Simulation summary

r²SCAN+rVV10 gives a neutral Zn monovacancy (VZn) in tetragonal Ni₉Zn₂Sb [P4/mmm] (48-atom cell) an electronic DOS in a window of about ±0.4 eV centered on the Fermi energy of 0.788 states/eV per atom, a spin polarization P close to the Fermi level of -49.49 %, a net magnetic moment of the simulation cell (spin only) of 13.06 μB and a maximum local spin moment of 0.630 μB.
DFT-PBEsol gives tetragonal Ca₂PdZn₃Al₄ [P4̄m2] an electronic DOS in a window of about ±0.4 eV centered on the Fermi energy of 0.442 states/eV per atom.
DFT (LDA) gives an ultrathin sheet of InVCGe an electronic DOS in a window of about ±0.4 eV centered on the Fermi energy of 0.545 states/eV per atom.
DFT-PBEsol predicts that a neutral Cu vacancy (10-fold site) in Ca2LaCu4Ga2 [C2/m] (27-atom cell) has an electronic DOS in a window of about ±0.4 eV centered on the Fermi energy of 0.614 states/eV per atom.
r²SCAN+rVV10 gives trigonal AsS₂ [P3̄m1] an electronic DOS in a window of about ±0.4 eV centered on the Fermi energy of 0.425 states/eV per atom.
optB88-vdW gives substitutional S on the Te site (STe) (site 1 of 2) in hexagonal tin ditelluride [P6₃mc] (1 in 16) (remark: doubtful: it relaxed to a cell whose proportions differ from the given one's by over 8%) an electronic DOS in a window of about ±0.4 eV centered on the Fermi energy of 0.643 states/eV per atom.
DFT-PBEsol predicts that substitutional Fe on the vanadium site (Fe(V)) in paramontroseite vanadium(IV) oxide [Pnma] (1 in 8) (remark: doubtful: the cell isn't fully relaxed) has an electronic DOS in a window of about ±0.4 eV centered on the Fermi energy of 0.526 states/eV per atom, a spin polarization P close to the Fermi level of 58.74 %, a net magnetic moment of the simulation cell (spin only) of 4.829 μB and a maximum local spin moment of 0.832 μB.
DFT-HSE06 gives a neutral Pd monovacancy (VPd) (site 1 of 2) in orthorhombic Ti₂WPd₃Ge₃ [Amm2] (36-atom cell) an electronic DOS in a window of about ±0.4 eV centered on the Fermi energy of 0.472 states/eV per atom.
v2-sregTM predicts that an ultrathin sheet of TaPdNiTe₃ (remark: doubtful) has an electronic DOS in a window of about ±0.4 eV centered on the Fermi energy of 0.431 states/eV per atom.
DFT-r2SCAN gives cubic VGa₄ [Im3̄m] an electronic DOS in a window of about ±0.4 eV centered on the Fermi energy of 0.560 states/eV per atom, a spin polarization P close to the Fermi level of -21.17 % and a maximum local spin moment of 0.671 μB.
r²SCAN+rVV10 predicts that the neutral Pt self-interstitial (Ptᵢ) in rhombohedral La₆IrCoPt₂ [R3] (30-atom cell) has an electronic DOS in a window of about ±0.4 eV centered on the Fermi energy of 0.736 states/eV per atom.
DFT-PBEsol gives an ultrathin sheet of PtTa₂S₂Se₄ an electronic DOS in a window of about ±0.4 eV centered on the Fermi energy of 0.168 states/eV per atom.
rev-vdW-DF2 predicts that substitutional Ca on the Au site (CaAu) in L12 AuCu₃ [Pm3̄m] (1 in 8) has an electronic DOS in a window of about ±0.4 eV centered on the Fermi energy of 0.306 states/eV per atom.
DFT-HSE06 gives substitutional Ru on the Si site (RuSi) in α-iron disilicide (1 in 16) an electronic DOS in a window of about ±0.4 eV centered on the Fermi energy of 0.181 states/eV per atom.
N12 gives tetragonal MgRu₄FeGa₂ [P4/mmm] (remark: not the ground state) an electronic DOS in a window of about ±0.4 eV centered on the Fermi energy of 0.891 states/eV per atom, a spin polarization P close to the Fermi level of 3.60 % and a maximum local spin moment of 2.140 μB.
DFT-r2SCAN gives tetragonal Y₂IrAuC [P4/mmm] an electronic DOS in a window of about ±0.4 eV centered on the Fermi energy of 0.335 states/eV per atom.
vdW-DF gives substitutional Cl on the Te site (ClTe) (site 3 of 3) in monoclinic La₆GeTe₅ [C2/m] (1 in 15) an electronic DOS in a window of about ±0.4 eV centered on the Fermi energy of 0.636 states/eV per atom.
DFT (LDA) gives a neutral I monovacancy (VI) in trigonal HfTiI₆ [P3̄1m] (24-atom cell) an electronic DOS in a window of about ±0.4 eV centered on the Fermi energy of 0.571 states/eV per atom, a spin polarization P close to the Fermi level of 58.67 %, a net magnetic moment of the simulation cell (spin only) of 3.006 μB and a maximum local spin moment of 1.243 μB.
DFT-PBEsol predicts that substitutional Lu on the Zr site (LuZr) (site 2 of 2) in monoclinic Zr₂Nb₂WC₅ [Cm] (1 in 6) has an electronic DOS in a window of about ±0.4 eV centered on the Fermi energy of 0.309 states/eV per atom.
DFT-HSE06 predicts that neutral antisite Ni on the Al sublattice (NiAl) (site 3 of 3) in tetragonal Y₂NiAl₈ [P4/mmm] (33-atom cell) has an electronic DOS in a window of about ±0.4 eV centered on the Fermi energy of 0.260 states/eV per atom.
DFT-PBEsol gives neutral antisite Nb on the Co sublattice (NbCo) (site 2 of 2) in tetragonal TiTaNb₂Co₈ [P4̄m2] (24-atom cell) an electronic DOS in a window of about ±0.4 eV centered on the Fermi energy of 1.309 states/eV per atom, a net magnetic moment of the simulation cell (spin only) of 0.000 μB and a maximum local spin moment of 0.000 μB.
r²SCAN+SOC gives rhombohedral LaAu₄AgGa₂ [R3̄m] an electronic DOS in a window of about ±0.4 eV centered on the Fermi energy of 0.348 states/eV per atom.
HISS gives triclinic PdFe₄Ni₂ [P1̄] an electronic DOS in a window of about ±0.4 eV centered on the Fermi energy of 0.278 states/eV per atom, a spin polarization P close to the Fermi level of -28.97 % and a maximum local spin moment of 3.252 μB.
DFT-r2SCAN gives a neutral Se vacancy (site 4 of 6) in TiHfTaSe6 [P3m1] (36-atom cell) an electronic DOS in a window of about ±0.4 eV centered on the Fermi energy of 0.282 states/eV per atom.